| Compound | Case | Method | Remark | Result |
|---|---|---|---|---|
| non-crystalline Ga2O3 | O atom (bonded to 3 Ga; 3.20 Å from the defect) at an O vacancy holding two H (charge +2; as one H on metal and a hydroxyl; the missing O was bonded to 3 Ga; nearest metals Ga at 1.8 Å, Ga at 1.9 Å, Ga at 2.3 Å, Ga at 3.0 Å and Ga at 3.7 Å) | DFT (r2SCAN) | such values missed their lab check; a learned potential made the glass | C_Q (e²qQ/h) of ¹⁷O 4.76 MHz; quadrupolar asymmetry parameter η_Q 0.81 |
| pristine TiN (100) facet | N atom (bonded to 2 C and Hf) of intact adsorbed Hf(NEtMe)4, adsorbed at a surface density of 0.56 × 10¹⁴ per cm² | RPBE ΔSCF on r2SCAN+rVV10 geometries | not checked against measurements; the hole is probably overscreened in this small cell; a charge-transfer final state, so the main line may lie higher | core-level N 1s binding-energy shift (relative to N bonded to 2 C and Hf in gaseous Hf(NEtMe)4, after adding the adsorbate-free surface's work function) -1.41 eV |
| Si2Cl6* → SiCl2SiCl3* + Cl* step on Co/Si-terminated CoSi(100) carrying 2.6 preadsorbed acetylacetonate (acac) ligands per nm² | 1.56 nm² cell, acac: acetylacetonate | RPBE//rev-vdW-DF2 | getting through the layer probably has a higher barrier | apparent activation barrier, referenced to the gas-phase reactant 2.43 eV |
| α-cristobalite SiO2(101) with 4.9 single silanols per nm² | band of the Si-O stretch of OH bonded to Hf and Si (one mode per cell) at the reacting site before the step O-Hf(OMe)3* → O-HfH(OMe)2* + H2C=O (earlier: Hf(OMe)4 monomer binds at O-H and loses OMe as MeOH), 1.6 nm² cell | r2SCAN+rVV10 | not checked against measurements | IR intensity per cell from the dynamic dipole normal to the surface 59 km/mol |